A (01-12)-oriented surface of ordered Sr0.5Ca0.5F2 [R-3m] (outermost layer 2 F, subsurface SrCa, from the bulk band edges) was studied in DFT-HSE06, where its ionization potential equals 9.29 eV.
Cl interstitial migration in tetragonal TiSrO3 (singly negative) was studied in RPA+ on r2SCAN's orbitals (remark: this method missed its lab check), where its migration barrier (in all three dimensions) equals 1.68 eV.
Within r2SCAN+rVV10 with HSE06 band edges, Se vacancy in rock-salt PbSe [Fm-3m] (in the growth that favours it most) (remark: further charges may be stable) is found to have a formation energy with Fermi level in mid gap of 0.98 eV.
Within r2SCAN with HSE06 band edges, Se on S's site in CuGaSeS [I212121] (in the growth that favours it most) is found to have a formation energy with Fermi level at valence band top (charge 0) of 0.01 eV.
Within r2SCAN with HSE06 band edges, V(Ga) in ordered GaAs0.875P0.125 [F-43m] (Wyckoff position 16e at (0.13, 0.13, 0.13)) is found to have a transition level above valence band (-2/-3) of 0.73 eV and a transition level below conduction band (-2/-3) of 0.76 eV.
Sb(Te) in Ca3TeO6 [P2_1/c] (at the chemical potential limit most favorable to the defect) was studied in r2SCAN with HSE06 band edges (remark: further charges may be stable), where its formation energy with Fermi level in mid gap equals -0.44 eV.
S(O)-V(O) in monoclinic HfO2 [P2_1/c] was studied in PBE0 (remark: a level of S_O–v_O may be missing), where its transition level above valence band (+4/+2) equals 1.97 eV, its transition level above valence band (+2/+1) equals 4.67 eV, its transition level above valence band (+1/0) equals 4.81 eV and its transition level above valence band (0/-2) equals 5.76 eV.
Hg vacancy in stannite Cu2HgGeS4 [I-42m] was studied in r2SCAN with HSE06 band edges (remark: further charges may be stable), where its transition level above valence band (0/-1) equals 0.04 eV, its transition level below conduction band (0/-1) equals 1.04 eV, its transition level above valence band (-1/-2) equals 0.14 eV and its transition level below conduction band (-1/-2) equals 0.94 eV.
Within DFT-HSE06, a (110)-oriented surface of Pb3P2S8 [P2_13] (outermost layer half a layer of Pb2S4, subsurface S, from the bulk band edges) is found to have an ionization potential of 6.39 eV.
Within r2SCAN with HSE06 band edges, V(F) in TiAg2F6 [P4_2/mnm] (Wyckoff position 4f (0.25, 0.25, 0), growth conditions most favorable for the defect) is found to have a formation energy with Fermi level in mid gap of 1.46 eV.
Within PBE0, Ca on Zr's site next to interstitial H in monoclinic ZrO2 [P21/c] is found to have a binding energy (positive if they attract) (Ca_Zr(-2) + H_i(+1) → Ca_Zr–H_i(-1)) of 0.74 eV and a binding energy (positive if they attract) (Ca_Zr(-2) + H_i(-1) → Ca_Zr–H_i(-3)) of -0.18 eV.
Within r2SCAN with HSE06 band edges, N(i) in BaSi7N10 [Pc] is found to have a transition level above valence band (+2/+1) of 0.63 eV, a transition level below conduction band (+2/+1) of 4.64 eV, a transition level above valence band (+1/0) of 1.62 eV, a transition level below conduction band (+1/0) of 3.65 eV, a transition level above valence band (0/-1) of 3.06 eV and a transition level below conduction band (0/-1) of 2.21 eV.
Within DFT-HSE06, V on Ga's site in Ga7AlSb8 [F-43m] (site 24g at 0.0 0.25 0.25) is found to have a zero phonon line (hole capture at charge -1) of 0.66 eV, a relaxation energy (hole capture at charge -1) of 0.12 eV, a mean phonon energy (hole capture at charge -1) of 17 meV, a lower bound on the Huang Rhys factor (hole capture at charge -1) of 7.1, a classical barrier to nonradiative capture (hole capture at charge -1) of 0.60 eV and an emission peak if radiative (hole capture at charge -1) of 0.54 eV.
Within DFT-HSE06, O(N) in CaN6 [Fddd] (Wyck. 32h, x/a = 0.03, y/b = 0.31, z/c = 1.0) is found to have a transition level above valence band (+1/0) of 1.94 eV, a transition level below conduction band (+1/0) of 2.82 eV, a transition level above valence band (0/-1) of 2.82 eV and a transition level below conduction band (0/-1) of 1.95 eV.
Within DFT-r2SCAN, a (110)-oriented surface of Zn2OS [I-42d] (outermost layer Zn, subsurface OS) is found to have an outer atoms move out from slab middle (Zn) of -0.41 Å.
Within DFT-r2SCAN, a (111)-oriented surface of B20 MnSi [P2_13] (outermost layer Mn, subsurface 3 Si) is found to have a work function of 4.08 eV.
V(Zn) in 8H-ZnS [P6_3mc] (Wyck. 2b, frac. coords. 1/3 2/3 0.12) was studied in r2SCAN with HSE06 band edges (remark: further charges may be stable), where its emission width at 300 K (electron capture at charge -1) equals 0.36 eV.
V(Br) in BaOHBr [Pnma] (at the chemical potential limit most favorable to the defect) was studied in r2SCAN with HSE06 band edges, where its formation energy with Fermi level at valence band top (charge +1) equals -2.69 eV, its formation energy with Fermi level at valence band top (charge 0) equals 1.83 eV and its formation energy with Fermi level at valence band top (charge -1) equals 7.23 eV.
Within DFT-HSE06, the (110) surface of Ni5O6 [C2/m] (ending in O over Ni, from the bulk band edges) is found to have an electron affinity of 5.17 eV.
Within DFT-r2SCAN, a (101)-oriented surface of AlAu2Ba [Pnma] (outermost layer Au, subsurface Ba and Au) is found to have a tensile surface stress averaged over directions of 0.1 N/m.
Within r2SCAN+rVV10, a (10-1)-oriented surface of C13H11CdCl2NO5 [P2_1] (outermost layer H, subsurface H (out of HCl), CN, H (out of C2H), C2H2 (out of C2H3), 3 C, H, H (out of C2H3), 2 C (out of C2H), Cl (out of HCl) and Cl, from the bulk band edges) is found to have an ionization potential of 4.82 eV.
V(Sn) in SnSr2 [Pnma] (at the chemical potential limit most favorable to the defect) was studied in r2SCAN with HSE06 band edges (remark: further charges may be stable), where its formation energy with Fermi level at valence band top (charge +3) equals 0.22 eV, its formation energy with Fermi level at valence band top (charge +2) equals -0.09 eV, its formation energy with Fermi level at valence band top (charge +1) equals 0.22 eV and its formation energy with Fermi level at valence band top (charge 0) equals 0.75 eV.
Within DFT-HSE06, F(i) in GaInBaF6 [P3m1] is found to have a transition level above valence band (+1/-1) of 2.09 eV and a transition level below conduction band (+1/-1) of 2.72 eV.
Within DFT-r2SCAN, Ru2CuBa3O9 [P2_1/m] is found to have a nearest neighbours (Ru–O) of 1.88 Å, a nearest neighbours (Cu–O) of 1.95 Å and a nearest neighbours (Ba–O) of 2.76 Å.